Calculated properties

MgSnZn2O4 in Pmm2, No. 25, neutral oxygen vacancy (VO) (next to 2 Sn and 2 Zn), 32-atom cell | PBEsol+D3(BJ) | calculated largest spacing between adjacent energy levels near the Fermi level: 0.239 eV | calculated occupied-unoccupied gap: 0.000 eV
MgZn4 in C2/m, neutral Zn vacancy, 30-atom cell | hybrid DFT (HSE06) | electronic density of states near the Fermi level (within about 0.4 eV): 0.282 states/eV per atom